optPBE-vdW gives SSeW in C2/m a ΔE_f of -0.47 eV atom⁻¹.
PET-OMat-S (machine-learned potential) predicts that Al3InSb5Sc in Imm2 has a ΔE_f of -0.17 eV atom⁻¹.
DFT-PBEsol predicts that WMoRhPt in Pmmm has a ΔE_f of -0.25 eV atom⁻¹.
DFT-PBEsol gives MgS6V2 in C2/m a ΔE_f of -0.72 eV atom⁻¹.
rev-vdW-DF2 predicts that AgCu5La4Pt2 in Fmm2 (remark: doubtful: it includes the strain energy of another functional's geometry) has a ΔE_f of -0.50 eV atom⁻¹.
BEEF-vdW gives CuIrZnZr in I-4m2 a ΔE_f of -0.40 eV atom⁻¹.
r2SCAN+D3(BJ) predicts that Al2NP in Pmc21 has a ΔE_f of -1.02 eV atom⁻¹.
PET-OMat-S (machine-learned potential) predicts that AuTiZr2 in P4/mmm has a ΔE_f of -0.31 eV atom⁻¹.
DFT-r2SCAN predicts that chalcopyrite As2GeZn in I-42d has a ΔE_f of -0.23 eV atom⁻¹. In experiments on it, the formation enthalpy is -73.2 kJ/mol.
DFT-HSE06 gives Ge2IrNiPd2 in P-4m2 (remark: doubtful: it includes the strain energy of another functional's geometry) a ΔE_f of -0.55 eV atom⁻¹.
DFT (LDA) predicts that I3Li7O2 in I4/mmm (remark: doubtful: it includes the strain energy of another functional's geometry) has a ΔE_f of -1.77 eV atom⁻¹.
PET-OMat-S (machine-learned potential) gives CdPb2S3 in P-3m1 a ΔE_f of -0.53 eV atom⁻¹.
DFT-PBEsol predicts that CsLiNaS4Ta in I-4 has a ΔE_f of -1.20 eV atom⁻¹.
DFT-PBEsol gives NaAgCl6 in R-3 a ΔE_f of -0.44 eV atom⁻¹.
PET-OMat-S (machine-learned potential) predicts that LaZn2HgSi in I4mm has a ΔE_f of -0.41 eV atom⁻¹.
DFT-HSE06 predicts that AgNaS4SnZn in I-4 (remark: doubtful: it includes the strain energy of another functional's geometry) has a ΔE_f of -0.70 eV atom⁻¹.
DFT-PBEsol predicts that Rb2Cs2ThO4 in C2/m has a ΔE_f of -2.06 eV atom⁻¹.
PET-OMat-S (machine-learned potential) predicts that Cu4LaZn2 in I4/mmm has a ΔE_f of -0.21 eV atom⁻¹.
DFT-PBEsol predicts that Pb3SSe2 in C2/m has a ΔE_f of -0.54 eV atom⁻¹.
optB86b-vdW gives Pd5Ti3 in P4/mmm (remark: doubtful: it includes the strain energy of another functional's geometry) a ΔE_f of -0.62 eV atom⁻¹.
DFT-r2SCAN gives RuTi2 in P-3m1 a ΔE_f of -0.54 eV atom⁻¹.
optB86b-vdW predicts that Mg4SnTe5 in I4/mmm (remark: doubtful: it includes the strain energy of another functional's geometry) has a ΔE_f of -0.73 eV atom⁻¹.
rVV10 predicts that V3PtN in Pm-3m has a ΔE_f of -0.78 eV atom⁻¹.
optB86b-vdW predicts that PSTi in P4/nmm has a ΔE_f of -1.14 eV atom⁻¹.